Crystal & System & Method & Remark & log10 of the uptake rate ratio of Mo(110) to SiO₂ at 150 °C & log10 of the uptake rate ratio of Mo(110) to SiO₂ at 250 °C \\
\hline
bare molybdenum(110) versus amorphous SiO₂, OH coverage 4.1 nm⁻² & initial uptake of bis(tert-butylimido)bis(dimethylamido)molybdenum after the inhibitor butylphosphonic acid (100 Pa; a layer with a one-molecule gap in each cell wherever it stays), at 10 Pa precursor & transition-state theory on rev-vdW-DF2//r²SCAN+rVV10 (no better than guessing on published processes) & this method missed its lab check on sticking probabilities; first steps on ideal surfaces, not a film's selectivity; one patch of a glass that a learned potential made; the slab has a lower form; this approach missed its lab check on selectivity; uptake on Mo(110) may be too low; uptake on SiO2 is rough & -53.1 & -42.6 \\